First-principles data

- Si(001)-(2×1):Cl, reaction GeH4(g) + Cl* → GeH3* + HCl(g) (exchange with a surface group; the two bonds swap partners) at a surface Si atom, 2.36 nm² cell: ωB97M-V//r2SCAN+rVV10 with a CCSD(T) cluster correction (remark: not checked against measurements) adsorption energy before reaction (negative if bound) -0.15 eV, reaction energy (from the separated reactants to the separated products) 0.37 eV, reaction energy (from the separated reactants to the adsorbed products, before desorption) 0.50 eV
- clean strained Ge(001)-(2×1), ε∥ = +1.5%, reaction AsH3(g) → AsH2* + H* (dissociative adsorption) at the two atoms of one dimer (bare Ge and bare Ge), 2.64 nm² cell: rev-vdW-DF2//r2SCAN+rVV10 (remark: not checked against measurements) adsorption energy before reaction (negative if bound) -0.62 eV, reaction energy (from the separated reactants to the product) -1.40 eV
- Si₀.₅Ge₀.₅(100)-2×1 with one H saturating the dangling bond of each dimer atom, etch step (*Ge)(*GeH)(*Si)SiH + H2O(g) → (*Ge)(*GeH)SiH(OH) + *SiH (H2O breaking the Si-Si back bond), at the Si that starts bonded to H at 1.49, Si at 2.36, Ge at 2.40 and Ge at 2.45 Å, whose 2.36 Å bond breaks, 1.22 nm² cell: r2SCAN+rVV10 (remark: not checked against measurements; one random arrangement of the alloy) adsorption energy before reaction (negative if bound) -0.26 eV, reaction energy (from the separated reactants to the product) -0.19 eV, reaction energy (from the separated reactants to the product, at the best site found) -0.26 eV
- hydroxylated monoclinic HfO2(-111), with 2.3 terminal OH and 2.3 bridging OH per nm², reaction (O)2HfCl2* + H2O → (O)2HfCl(OH)* + HCl (co-reactant's ligand exchange; following O-H* + HfCl4 → O-HfCl3* + HCl and then O-H* + O-HfCl3* → (O)2HfCl2* + HCl; the grafted Hf is bonded to two O of the surface), 1.31 nm² cell: RPBE//r2SCAN+rVV10 (remark: not checked against measurements; the reference surface relaxed to a lower form) adsorption energy before reaction (negative if bound) -0.86 eV, reaction energy (from the separated reactants to the separated products) 0.43 eV, reaction energy (from the separated reactants to the separated products, at the best site found) 0.15 eV, reaction energy (from the separated reactants to the adsorbed products, before desorption) 0.39 eV, desorption energy of the gaseous product 0.04 eV
- amorphous InGaZnO₄ surface with an OH density of 6.9 nm⁻², reaction O-ZnEt* + H2O → O-Zn(OH)* + C2H6 (co-reactant's ligand exchange; following O-H* + ZnEt2 → O-ZnEt* + C2H6; the grafted Zn is bonded to two O of the surface), 1.16 nm² cell: RPBE//r2SCAN+rVV10 (remark: not checked against measurements; one patch of a glass that a learned potential made) adsorption energy before reaction (negative if bound) -0.21 eV, reaction energy (from the separated reactants to the separated products) 0.34 eV, reaction energy (from the separated reactants to the separated products, at the best site found) -0.80 eV, reaction energy (from the separated reactants to the adsorbed products, before desorption) 0.45 eV, desorption energy of the gaseous product -0.11 eV
- α-cristobalite SiO2(101) with 4.9 Si-CH3 per nm², etch step (*O)3Si(CH3) + HCl(g) → (*O)3SiCl + CH4(g) (HCl replacing CH3), 1.63 nm² cell: HSE06-D3(BJ)//r2SCAN+rVV10 with a ωB97M-V cluster correction (remark: not checked against measurements) adsorption energy before reaction (negative if bound) -0.30 eV, reaction energy (from the separated reactants to the separated products) -1.07 eV, reaction energy (from the separated reactants to the adsorbed products, before desorption) -1.16 eV, desorption energy of the gaseous product 0.09 eV
- H-passivated Si(001)-2×1, except at the reaction site, with a single Ga atom in the closest non-bonded top-layer site of the same type, reaction SiH2Cl2(g) → SiH2Cl* + Cl* (dissociative adsorption) at the two atoms of one dimer (bare Si and bare Si), no H on Ga, 2.36 nm² cell: RPBE//r2SCAN+rVV10 (remark: not checked against measurements) adsorption energy before reaction (negative if bound) 0.14 eV, reaction energy (from the separated reactants to the product) -1.70 eV
- anatase TiO₂(001) ALD starting surface with 4.7 terminal hydroxyls (OH) per nm², reaction OH* + CF3COOH → O2CCF3* + H2O (surface group's replacement), 1.28 nm² cell: rev-vdW-DF2//r2SCAN+rVV10 (remark: not checked against measurements) adsorption energy before reaction (negative if bound) -0.83 eV, reaction energy (from the separated reactants to the separated products) 0.06 eV, reaction energy (from the separated reactants to the separated products, at the best site found) -0.04 eV, reaction energy (from the separated reactants to the adsorbed products, before desorption) -0.60 eV, desorption energy of the gaseous product 0.66 eV
- β-Si₃N₄(0001) (OH: 6.0 nm⁻², NH: 6.0 nm⁻²), etch step (*N)2(*NH)SiF + HCl(g) → (*N)2SiClF···*NH2 (HCl adding across the Si-N back bond (to *NH)), 1.50 nm² cell: HSE06-D3(BJ)//r2SCAN+rVV10 with a ωB97M-V cluster correction (remark: not checked against measurements; the surface is metastable, as it has a lower form) adsorption energy before reaction (negative if bound) -0.23 eV, reaction energy (from the separated reactants to the product) 0.89 eV
- hydroxylated (010) surface of β-Ga₂O₃ with terminal and bridging OH densities of 5.8 and 5.8 nm⁻², respectively, reaction O-GaMe2* + N2O → O-GaMe(OMe)* + N2 (oxidant's insertion; following O-H* + GaMe3 → O-GaMe2* + CH4; the grafted Ga is bonded to one O and one OH of the surface), 1.37 nm² cell: r2SCAN+rVV10 (remark: not checked against measurements) adsorption energy before reaction (negative if bound) -0.42 eV, reaction energy (from the separated reactants to the separated products) -2.83 eV, reaction energy (from the separated reactants to the separated products, at the best site found) -3.38 eV, reaction energy (from the separated reactants to the adsorbed products, before desorption) -3.04 eV, desorption energy of the gaseous product 0.21 eV